First-principles data

r2SCAN+rVV10 predicts that Rb4MnTeCl4 (space group Cm) has a formation energy of -1.90 eV per atom. r2SCAN+rVV10 predicts that Hg3CoO2F6 (space group R-3m) has a formation energy of -1.47 eV per atom.